DFT results

## orthorhombic AlGa2N3 in Imm2, No. 44
r2SCAN results
centre of the most intense infrared absorption band: 593 cm^-1
absolute infrared intensity of the most intense band: 1598 km/mol
total infrared absorption intensity: 5590 km/mol
highest polar longitudinal optical phonon frequency: 815 cm^-1

## Zn2MnTaO6 in P1
r²SCAN+U and HSE06 results
centre of the most intense infrared absorption band: 436 cm^-1
absolute infrared intensity of the most intense band: 999 km/mol
total infrared absorption intensity: 10890 km/mol
highest polar longitudinal optical phonon frequency: 800 cm^-1

## CoAlCr4S8 in F-43m
r²SCAN and HSE06 results
centre of the most intense infrared absorption band: 423 cm^-1
absolute infrared intensity of the most intense band: 2375 km/mol
total infrared absorption intensity: 4822 km/mol
highest polar longitudinal optical phonon frequency: 447 cm^-1

## triclinic C16H12NiO12 in P-1, No. 2
r²SCAN+rVV10 and HSE06 results
centre of the most intense infrared absorption band: 3187 cm^-1
absolute infrared intensity of the most intense band: 4685 km/mol
total infrared absorption intensity: 26844 km/mol
highest polar longitudinal optical phonon frequency: 3613 cm^-1

## monoclinic O6SnSr2Zr in P21/c, No. 14
r2SCAN results
centre of the most intense infrared absorption band: 581 cm^-1
absolute infrared intensity of the most intense band: 1161 km/mol
total infrared absorption intensity: 9673 km/mol
highest polar longitudinal optical phonon frequency: 728 cm^-1

## hexagonal CrCsF4 in P-62m, No. 189
r²SCAN+U and HSE06 results
centre of the most intense infrared absorption band: 552 cm^-1
absolute infrared intensity of the most intense band: 674 km/mol
total infrared absorption intensity: 1659 km/mol
highest polar longitudinal optical phonon frequency: 647 cm^-1

## BaSr3O4 in Pm-3m
r2SCAN results
centre of the most intense infrared absorption band: 145 cm^-1
absolute infrared intensity of the most intense band: 3162 km/mol
total infrared absorption intensity: 5311 km/mol
highest polar longitudinal optical phonon frequency: 461 cm^-1

## LaYS2F2 in P4mm
r2SCAN results
centre of the most intense infrared absorption band: 193 cm^-1
absolute infrared intensity of the most intense band: 932 km/mol
total infrared absorption intensity: 2912 km/mol
highest polar longitudinal optical phonon frequency: 413 cm^-1